Computed values

AlLiSi (P4/nmm), neutral Li-on-Si antisite defect (Li_Si), 24-atom supercell, referenced to the pure elements; r2SCAN+D4 (remark: doubtful: it includes the strain energy of another functional's geometry); formation energy E_f: 1.03 eV
Hf2ZrSe6 (C2/m), sheet, 1 layer; DFT-LDA; electron affinity χ: 5.33 eV
chromium monophosphide (CrP), (001) surface slab, thickness ≈ 9 Å; DFT (PBE) (remark: doubtful); vacuum work function: 4.88 eV
Cu3Au-type MnPt3(1 1 1) surface, 4.5 Å thick layer; RPBE; vacuum work function: 4.99 eV
lutetium trifluoride (LuF3) (P-3m1), (10-10) surface plane, 6.7 Å thick layer; DFT (PBEsol); VBM depth below vacuum: 8.71 eV
CsLiTeO4 (I-4), (100) surface, 9.1 Å film; DFT (PBE); electron affinity χ: 4.12 eV
In3PAs2 (Imm2); PET-OMat-S (machine-learned potential); vt (polycrystal): 2.331 km/s; Debye temperature derived from elastic moduli: 252.7 K
Ga3AlP4 (P-42m), As replacing P (As_P), (001)-oriented, in-plane biaxial strain of +2.4%, 1 of 16 sites doped; DFT (PBEsol); cell length a: 5.576 Å; unit-cell parameter c: 5.349 Å; ⟨dNN⟩ (dopant site, 4-fold coordination): 2.447 Å; relative variation of the volume per atom: 0.443 %
TaWMo2S8 (P3m1), neutral Ta-on-Mo antisite (site 1 of 2), 36-atom cell; DFT-LDA; density of electronic states g(E) within roughly 0.4 eV on either side of the Fermi level: 0.287 states/eV per atom
Ir2Ni (P-3m1); DFT (PBE); net magnetic moment μ: 0.07 Bohr magnetons per atom
Sn3Ge5CSi3 (P3m1); rev-vdW-DF2; density of electronic states g(E) within roughly 0.4 eV on either side of the Fermi level: 0.090 states/eV per atom
Cd2SnF6(1 0 0) surface (I4/mmm), 7.9 Å thick layer; DFT (PBE); electron affinity χ: 4.28 eV
SnAg3P7(0 1 0) surface (P21/m), 16.5 Å thick layer; MACE-MPA-0 (machine-learned potential); E_surf: 0.62 J/m2
tungsten monophosphide (WP) (I41md), (1 1 0) surface plane, 3.4 Å thick layer; WC; density of electronic states g(E) within roughly 0.2 eV on either side of the Fermi level: 1.052 states/eV per atom
SnTiS2Se2 (P3m1), neutral vacancy on the Se sublattice (V_Se) (next to 3 Ti), 24-atom supercell; vdW-DF; calculated widest DOS gap near the Fermi level EF: 0.354 eV; calculated energy gap between occupied and unoccupied states: 0.000 eV
Cs2S3 (Cmc21), (100) surface, 15.1 Å film; DFT-LDA; VBM depth below vacuum: 4.29 eV
PdPtSi (I-4m2); DFT (PBE); density of electronic states g(E) within roughly 0.4 eV on either side of the Fermi level: 0.393 states/eV per atom
β-HgS (F-43m), (110) surface, 12.5 Å film; HSE03; VBM depth below vacuum: 5.95 eV [lab value: HgS (phase not stated): ionisation energy 5.9 eV (photoelectric threshold)]
orthorhombic Ni3Ta(1 0 0) surface, 6.4 Å thick layer; DFT (PBE); E_surf: 2.18 J/m2
SnSiGe2 (Cm); PET-OMAD-S (machine-learned potential); B0: 61 GPa
Al2Ca3Ge2 (Immm), neutral vacancy on the Ca sublattice (V_Ca) (12-fold site), 35-atom supercell, referenced to the pure elements; DFT (PBE); formation energy E_f: 2.63 eV
cobalt monoaluminide (CoAl) (R-3m), (10-10) surface plane, 6.3 Å thick layer; DFT-LDA (remark: doubtful: it includes the strain energy of another functional's geometry); E_surf: 1.74 J/m2
AlTi2N (P63/mmc); MACE-MPA-0 (machine-learned potential); V/N: 13.2 Å³ per atom
CoFeAl3 (Cm); DFT (PBE); ρ_calc: 5.064 g/cm^3; average nearest-neighbor distance: 2.472 Å; Fe–neighbour distance averaged over the 8 closest atoms: 2.534 Å; Al–neighbour distance averaged over the 8 closest atoms: 2.572 Å
BiSbSeTe2 (R3m), 2D slab, number of layers: 3; PBE+D3(BJ); cleavage energy Ecl: 0.45 J/m2
Mg4ZnO5 (C2/m); DFT (PBEsol); ΔHf: -2.54 eV per atom
Ti2NF2Br (Pmmm), Te replacing Br (Te_Br), doped with 25% tellurium; DFT (PBEsol); cell length a: 3.114 Å; b-axis lattice constant: 3.905 Å; unit-cell parameter c: 7.046 Å; ⟨dNN⟩ (dopant site, 4-fold coordination): 2.690 Å; relative variation of the volume per atom: 1.484 %
SnHf2Ba3O9 (P-3m1), neutral Sn-on-Hf antisite defect (Sn_Hf), 30-atom supercell, referenced to the pure elements; PET-OMat-S (machine-learned potential); formation energy E_f: 6.00 eV
popovite (Cu5As2O10); DFT (PBEsol); density of electronic states g(E) within roughly 0.4 eV on either side of the Fermi level: 0.336 states/eV per atom; spin polarization P close to the Fermi level: -23.74 %; maximum site-projected spin moment: 0.534 μB
aluminium nitride (AlN) (F-43m), (1 1 0) surface plane, 12.4 Å thick layer; BLYP; electron affinity χ: 2.38 eV [lab value: AlN (wurtzite, P63mc): electron affinity 1.9 eV (298 K)]
TaPtSe4 (P-3m1), neutral Ta interstitial, 24-atom cell, from the pure elements; optB88-vdW (remark: doubtful: it includes the strain energy of another functional's geometry); formation energy E_f: 0.61 eV
Al4P3Sb (R3m), neutral vacancy on the Al sublattice (V_Al) (site 4 of 4), 32-atom supercell; DFT (PBE); total spin moment per cell: 1.075 μB; maximum site-projected spin moment: 0.190 μB